Simulation summary

rhombohedral scandium(III) telluride (No. 166) by r2SCAN+rVV10 => compression modulus 30 GPa
orthorhombic RbZnScTe3 (No. 63) by r2SCAN+rVV10 => energy above the convex hull 0.0 meV per atom, atomization energy per atom 3.55 eV/atom, ρ 5.05 g/cm^3, formation energy E_f calculated with spin–orbit coupling (SOC) -1.165 eV/atom